First-principles data

According to r2SCAN+rVV10, Hf(OiPr)4 adsorbed on amorphous SiO2 with 4.1 OH per nm² (coverage 0.34 per nm², intact) (remark: one small patch, and a learned potential made the glass; the surface is metastable, as it has a lower form; at best metastable, as a reacted form is lower in r2SCAN+rVV10) has a deformation energy of the substrate of 0.21 eV, an adsorbate deformation energy of 0.42 eV, an interaction energy (E<sub>int</sub>) of the distorted fragments, adsorbate and surface of -2.23 eV and a change in nonlocal dispersion energy on adsorption of -0.68 eV.
At the HSE06 level, a Si vacancy (V_Si) near the interface of a coherent Si<sub>0.5</sub>Ge<sub>0.5</sub> film on Si(001) (7.7 Å into the Si0.5Ge0.5 from interface 1, at a site bonded to 2 Ge + 2 Si, Fermi level at the VBM of Si0.5Ge0.5, against Si) (remark: one site in one model; not checked against measurements) shows a formation energy (q = 0) of 3.03 eV, a formation energy (q = -1) of 3.43 eV and a formation energy (q = -2) of 4.08 eV.